PBEsol predicts that Cd2Hg2ZnTe5 [I-4m2] has a volume of 33.1 Å³/atom. HSE12 predicts that ScNiZnAl [F-43m] has a volume of 14.8 Å³/atom. PET-OMat-S (machine-learned potential) gives Heusler MnCo2Ge (biaxial ε∥ = -1.5%, (001) plane) a volume of 11.7 Å³/atom. PET-OMat-S (machine-learned potential) gives CaAuGa6 [P4/mmm] (under 20 GPa pressure) a volume of 16.4 Å³/atom.